Simulation summary

PdCaBN(100) surface (P4/nmm), 9.3 Å film / PET-MAD-S 1.6 (machine-learned potential) / surface formation energy 1.33 J m⁻²
ordered Mg$_{0.5}$Zn$_{0.5}$S(010) surface (Pnma), 5.5 Å film / PBEsol / surface formation energy 0.77 J m⁻²
intermetallic TiPtAuCu(100) surface (I$\bar{4}$m2), 5.8 Å film / PBEsol / surface formation energy 2.10 J m⁻²
MoCo2Al (Fm-3m), (110) surface, 4.1 Å film / PBEsol+SOC (remark: doubtful: it includes the strain energy of another functional's geometry) / surface formation energy 2.21 J m⁻²
Ti$_2$CuH$_2$ (titanium copper hydride) (I4/mmm), (100) surface plane, 7.8 Å film / HSEsol (remark: doubtful: it includes the strain energy of another functional's geometry) / surface formation energy 2.05 J m⁻²
ordered InTe$_{0.5}$Se$_{0.5}$(11$\bar{2}$0) surface (R$\bar{3}$m), 4.2 Å film / LDA (remark: doubtful: it includes the strain energy of another functional's geometry) / surface formation energy 0.44 J m⁻²
intermetallic Ca$_5$Zn$_4$Ga(101) surface (P4/mmm), 14.2 Å film / r²SCAN+SOC (remark: doubtful: it includes the strain energy of another functional's geometry) / surface formation energy 0.89 J m⁻²
intermetallic LaZr$_2$Ir$_2$(100) surface (I4/mmm), 6.8 Å film / PBEsol / surface formation energy 1.75 J m⁻²
ordered In$_{0.5}$Al$_{0.5}$Se(001) surface (C2/c), 9.8 Å film / PBEsol / surface formation energy 0.51 J m⁻²
ordered ScTe$_{0.5}$S$_{0.5}$(11$\bar{2}$0) surface (P6$_3$/mmc), 9.5 Å film / MACE-MPA-0 (machine-learned potential) / surface formation energy 0.78 J m⁻²
Co2Pd2Ni5 (C2/m), (100) surface, 5.1 Å film / HSE06 (remark: doubtful: it includes the strain energy of another functional's geometry) / surface formation energy 1.64 J m⁻²
Ba6Pt2Au (P-31m), (10-10) surface, 6.8 Å film / r²SCAN+rVV10+SOC (remark: doubtful: it includes the strain energy of another functional's geometry) / surface formation energy 0.62 J m⁻²